DFT results

At the HISS level, an O vacancy with added H and F near the interface of Si4O5N2 on Si(001) (z = 0.3 Å into amorphous Si₄O₅N₂, with z = 0 at interface 1) (remark: one site in one model; its depth differs with its charge; not checked against measurements) shows a passivation reaction energy (negative if exothermic) exchanging atoms with H2 molecules and F2 molecules (Fermi level at mid-gap of Si) of -5.08 eV and a passivation reaction energy (negative if exothermic) from HF (Fermi level at mid-gap of Si) of -2.04 eV.
At the r2SCAN meta-GGA level, an O vacancy with added H and F near the interface of SiO2 on the polar faces of 4H-SiC (0.9 Å into a-SiO₂ from interface 1 (a-SiO₂ on Si-face (0001) 4H-SiC)) (remark: one site in one model; its depth differs with its charge; not checked against measurements) shows a passivation reaction energy (negative if exothermic) exchanging atoms with H2 molecules and F2 molecules (Fermi level at mid-gap of 4H-SiC) of -3.88 eV and a passivation reaction energy (negative if exothermic) from HF (Fermi level at mid-gap of 4H-SiC) of -1.07 eV.
According to r2SCAN meta-GGA, a regular As-As bond with added H and F near the interface of Al2O3 on As-terminated In0.5Ga0.5As(001) (1.2 Å into the In0.5Ga0.5As from interface 1, the upper As-terminated (001) face of In0.5Ga0.5As against Al2O3) (remark: one site in one model; includes a wider rearrangement of the stack; not checked against measurements) has a passivation reaction energy (negative if exothermic) exchanging atoms with H2 molecules and F2 molecules (Fermi level at mid-gap of In0.5Ga0.5As) of -4.58 eV and a passivation reaction energy (negative if exothermic) from HF (Fermi level at mid-gap of In0.5Ga0.5As) of -1.76 eV.